Computed values

Crystal & Space group & Theory & Result \\
\hline
SrCa2Sn9 & P4/mmm & r2SCAN & Sr-4d N(E_F) per eV per Sr atom 0.21; Ca-3d N(E_F) per eV per Ca atom 0.19; Sn-5s N(E_F) per eV per Sn atom 0.030; Sn-5p N(E_F) per eV per Sn atom 0.24 \\
orthorhombic Al₂BaMgSn & Imm2 & r2SCAN & Ba-5d N(E_F) per eV per Ba atom 0.25; Al-3p N(E_F) per eV per Al atom 0.24; Sn-5s N(E_F) per eV per Sn atom 0.049; Sn-5p N(E_F) per eV per Sn atom 0.22 \\
Nb2Ni2Au & P4/mbm & r2SCAN & Nb-4d N(E_F) per eV per Nb atom 1.11; Ni-3d N(E_F) per eV per Ni atom 0.44; Au-5d N(E_F) per eV per Au atom 0.20 \\
Au2BiAs & R-3m & r2SCAN & Au-5d N(E_F) per eV per Au atom 0.12; Bi-6s N(E_F) per eV per Bi atom 0.016; Bi-6p N(E_F) per eV per Bi atom 0.52; As-4s N(E_F) per eV per As atom 0.025; As-4p N(E_F) per eV per As atom 0.65 \\
orthorhombic Co₂La₆Zn & Immm & r2SCAN & La-5d N(E_F) per eV per La atom 0.79; La-4f N(E_F) per eV per La atom 0.083; Co-3d N(E_F) per eV per Co atom 0.45; Zn-3d N(E_F) per eV per Zn atom 0.010 \\
Zr10NiSnSb4 & I422 & r2SCAN & Zr-4d N(E_F) per eV per Zr atom 0.86; Ni-3d N(E_F) per eV per Ni atom 0.79; Sn-5s N(E_F) per eV per Sn atom 0.012; Sn-5p N(E_F) per eV per Sn atom 0.18; Sb-5s N(E_F) per eV per Sb atom 0.009; Sb-5p N(E_F) per eV per Sb atom 0.078 \\
monoclinic Cu₂La₂P₃ & C2/m & r2SCAN & La-5d N(E_F) per eV per La atom 0.030; La-4f N(E_F) per eV per La atom 0.010; Cu-3d N(E_F) per eV per Cu atom 0.013; P-3p N(E_F) per eV per P atom 0.024 \\
rhombohedral AlBa₂Mg₁₆ & R3m & r2SCAN & Ba-5d N(E_F) per eV per Ba atom 1.16; Al-3p N(E_F) per eV per Al atom 0.57 \\